Calculated properties

| Compound | Space group | System | Method | Result |
|---|---|---|---|---|
| ordered KPt2Se0.5S2.5 | Cm, monoclinic | - | r2SCANh | computed E_g^dir 2.011 eV |
| ZrS2 | P63mc | -1% biaxial strain in the (0001) plane | HSE06+D3 | computed E_g^dir 2.553 eV; directional harmonic mean hole mass ⟨1/m_h*⟩⁻¹ 0.392 mₑ; elastic strain energy 2.521 meV/atom; ⟨σ_∥⟩ (tension positive) -1.648 GPa |
| ordered NaSe0.5S0.5 | P63mc, hexagonal | - | GLLB-SC | computed E_g^dir 2.152 eV |
| Mg3Hg2S5 | I-4m2 | - | GGA-PBEsol | computed E_g^dir 0.989 eV |
| PbGe2SeTe2 | I4/mmm, tetragonal | - | HSE | computed E_g^dir 0.832 eV |
| CdGa4Sb4Se | R3m, rhombohedral | -0.8% biaxial strain in the (0001) plane | HSE | computed E_g^dir 0.808 eV; elastic strain energy 1.606 meV/atom; ⟨σ_∥⟩ (tension positive) -0.986 GPa |
| Cu2SiS2Se | Imm2, orthorhombic | - | HSE | computed E_g^dir 1.369 eV |
| YScIn2N4 | I-4m2 | - | HSE | computed E_g^dir 2.430 eV; median energy of optical transitions 6.562 eV |